DFT results

crystal & space group & functional & formation energy per atom [eV per atom] \\
\hline
barium zinc silicide BaZnSi2 & #62 & r2SCAN & -0.3 \\
intermetallic Zr3Au2 & #123 & r2SCAN & -0.4 \\
Li4AgCl5 & P3m1 & r2SCAN & -1.8 \\
Y2Cr2Ge2C & C2/m & r2SCAN & -0.6 \\
potassium aluminum vanadium oxide KAl2VO6 & #15 & r2SCAN & -2.9 \\
lanthanum yttrium aluminum oxide LaY2AlO & #123 & r2SCAN & -1.4 \\
actinium copper oxide Ac2CuO4 & #139 & r2SCAN & -2.8 \\
MnIF2 & C2/m & r²SCAN+U+rVV10 & -2.0 \\
Pm6TeO12 & #148 & r2SCAN & -3.3 \\
Nb7Rh & R-3m & r2SCAN & -0.2 \\
HfZrCu & Cmcm & r2SCAN & -0.1 \\
SrLi2GeSe4 & #121 & r2SCAN & -1.3 \\
intermetallic Sr3LaMg8 & #160 & r2SCAN & -0.1 \\
terbium ruthenium boride TbRuB2 & #62 & r2SCAN & -0.7 \\
BaMo6Se8 & R-3 & r2SCAN & -0.9 \\
Ag6GaAl5 & C2/m & r2SCAN & 0.0 \\
intermetallic ScZr2Ni2 & #12 & r2SCAN & -0.4 \\
Ca4Pd4Sn3 & C2/c & r2SCAN & -0.8 \\
La2MgBi4 & P-4m2 & r²SCAN+rVV10 & -0.8 \\
intermetallic Sc10Ga3Bi3 & #189 & r2SCAN & -0.7 \\
LiPtIO6 & P-31c & r2SCAN & -0.7 \\
francium yttrium fluoride FrY2F7 & #65 & r2SCAN & -4.2 \\
Sc4AuPSe2 & P2/m & r2SCAN & -1.5 \\
sodium dysprosium erbium selenide Na4DyEr3Se8 & #166 & r²SCAN+rVV10 & -2.0 \\
Ba4GeBi4 & #137 & r²SCAN+rVV10 & -0.9 \\
BaGeS2O8 & #166 & r2SCAN & -1.8 \\
CuZn3O9P2 & #12 & r2SCAN & -1.9 \\
barium iridium vanadium oxide BaIrV2O8 & #147 & r2SCAN & -2.3 \\
intermetallic AgZnGa2 & #123 & r2SCAN & 0.1 \\
LaCuMgFeO6 & Pc & r²SCAN+U & -2.1 \\
sodium neodymium yttrium selenide Na2NdYSe4 & #10 & r²SCAN+rVV10 & -2.0 \\
Rb3MnO4 & C2 & r²SCAN+U & -1.7 \\